According to HISS, tetragonal Fe$_2$CoGe (P4/mmm) (+0.5% biaxial strain in the (100) plane) has an average volume per atom of 13.2 A^3/atom.